r2SCAN predicts that an In atom (bonded to 5 O; 3.93 Å from the defect) at an O vacancy holding one H (charge -1; as H on metal; the missing O was bonded to 3 In and 1 Ga; nearest metals Zn at 1.4 Å, In at 1.8 Å, In at 2.3 Å, Ga at 3.0 Å and Ga at 3.5 Å) in InGaZnO4 in a low-density amorphous state at 5.53 g/cm³ (remark: not checked against measurements; a learned potential made the glass; metals trap two of the electrons, and in HSE06 such forms are almost never as stable as charge +1; includes a lasting rearrangement of the glass; without the cell's charged background, about 0.2 eV higher per unit of positive charge; with the core hole its sign may differ) has an In 1s XPS binding energy shift (initial-state approximation) referenced to the mean of all In sites in the defect-free film of 0.30 eV and an initial-state indium 1s core-electron binding energy minus that of the same atom without the defect of 0.03 eV.